Simulation summary

| crystal | space group | system | method | remark | result |
|---|---|---|---|---|---|
| Ru-Co compound Ru7Co | No. 225 | +0.8% biaxial strain parallel to (001) | r2SCAN | - | density of states within about 0.2 eV of the Fermi energy 1.035 states/eV per atom; E(ε) − E(0) 2.837 meV/atom; average in-plane stress (tensile positive) 4.229 GPa |
| Ru-Co-Pt-Ni compound Ru5Co3PtNi | No. 99 | in the Fe5Co3PtNi lattice | PBEsol | doubtful | density of states within about 0.2 eV of the Fermi energy 1.242 states/eV per atom; spin polarization ratio near the Fermi energy -15.17 % |
| CsCl-type RhAl | - | -1% biaxial strain parallel to (110) | PBEsol | - | density of states within about 0.2 eV of the Fermi energy 0.301 states/eV per atom; Fermi-surface average of vF 5.326 10⁵ m/s; E(ε) − E(0) 3.399 meV/atom; average in-plane stress (tensile positive) -4.104 GPa |
| TiNi2Si6 (titanium nickel silicide) | No. 71 | - | r2SCAN | - | density of states within about 0.2 eV of the Fermi energy 0.406 states/eV per atom |
| Co-Ga-Al compound CoGaAl | No. 131 | - | r²SCAN+SOC | - | density of states within about 0.2 eV of the Fermi energy 0.463 states/eV per atom |
| NbTe (niobium telluride) | No. 194 | -1% biaxial strain parallel to (11-20) | r2SCAN | - | density of states within about 0.2 eV of the Fermi energy 0.416 states/eV per atom; Fermi-surface average of vF 4.353 10⁵ m/s; E(ε) − E(0) 3.183 meV/atom; average in-plane stress (tensile positive) -2.069 GPa |
| Fe2Ga2Se5 (iron gallium selenide) | No. 164 | - | rVV10 | not the ground state | density of states within about 0.2 eV of the Fermi energy 1.007 states/eV per atom; spin polarization ratio near the Fermi energy -62.18 %; largest single-site spin moment (m_max) 2.955 Bohr magnetons |
| Ta-W compound Ta6W | No. 12 | +3% biaxial strain parallel to (010) | r2SCAN | - | density of states within about 0.2 eV of the Fermi energy 1.100 states/eV per atom; E(ε) − E(0) 24.33 meV/atom; average in-plane stress (tensile positive) 6.977 GPa |
| TiMo4Al | C2/m | -0.75% uniaxial strain along [001] | LDA | - | density of states within about 0.2 eV of the Fermi energy 0.817 states/eV per atom |
| MnNiS2 (manganese nickel sulfide) | No. 115 | - | LDA (VWN) | - | density of states within about 0.2 eV of the Fermi energy 0.577 states/eV per atom; Fermi-surface average of vF 2.926 10⁵ m/s |
| Sc2FeRu3C2P2 | No. 8 | (100) biaxial strain, ε∥ = +1.6%, ε⊥ = 0 | LDA | - | density of states within about 0.2 eV of the Fermi energy 0.415 states/eV per atom |
| BaNbS3 (barium niobium sulfide) | No. 221 | +1% biaxial strain parallel to (001) | r²SCAN+SOC | - | density of states within about 0.2 eV of the Fermi energy 0.285 states/eV per atom; E(ε) − E(0) 2.327 meV/atom; average in-plane stress (tensile positive) 1.654 GPa |